Computed values

Formula & Space group & System & Functional & Remark & Result \\
\hline
ordered GeS$_{0.25}$Se$_{0.75}$ & Pm, monoclinic & - & rev-vdW-DF2 & - & enthalpy of formation -0.28 eV per atom \\
RbLaO$_2$ & R$\bar{3}$m, rhombohedral & (11$\bar{2}$0) surface, 7.5 Å film & PBE+D3(BJ) & doubtful: it includes the strain energy of another functional's geometry & E$_{surf}$ 0.89 J/m2 \\
TiSn$_2$Se$_6$ & - & aluminum dopant on a tin site in a sheet, 1 in 6 & RPBE & - & work function Φ 5.76 eV \\
WCrSi$_4$ & C2/m, monoclinic & (100) surface, 11.5 Å film & rev-vdW-DF2 & doubtful & work function Φ 4.54 eV \\
MoSi$_4$C$_5$ & P3m1, trigonal & neutral silicon vacancy (site 1 of 4), 40-atom cell, from the pure elements & r2SCAN meta-GGA & - & ΔE$_f$ 5.22 eV \\
ordered Hf$_{0.5}$Zr$_{0.5}$NCl & R3m, rhombohedral & - & DFT (PBEsol) & - & calculated minimum direct energy gap 2.271 eV \\
CsKMg2F6 & Fm-3m & - & DFT (PBEsol) & - & bulk modulus 73 GPa \\
AuCuIn$_8$ & C222, orthorhombic & - & PET-OMAD-S (machine-learned potential) & without LO-TO splitting & top zone-centre optical mode 157 cm⁻¹ \\